Simulation summary

crystal, system, method, remark, "E_kin,slab(t = 26.4 fs) [eV]", "E_kin,slab(t = 31 fs) [eV]", "E_kin,slab(t = 38.5 fs) [eV]", "E_kin,slab(t = 75.8 fs) [eV]", "E_kin,slab(t = 206.8 fs) [eV]", "E_kin,slab(t = 332.8 fs) [eV]"
clean Si0.5Ge0.5(100) with the p(2×2) buckled-dimer reconstruction, "one impact of a neutral 50 eV Ar atom, perpendicular impact on a slab at 0 K, lateral offsets of 0.68 Å from Ge lying 4.4 Å below the uppermost host atom and 1.25 Å from Si lying 5.8 Å below it, depth negative above that atom", r2SCAN molecular dynamics, "one trajectory, not a mean", 0.42, 0.74, 10.54, 31.50, 6.83, 4.85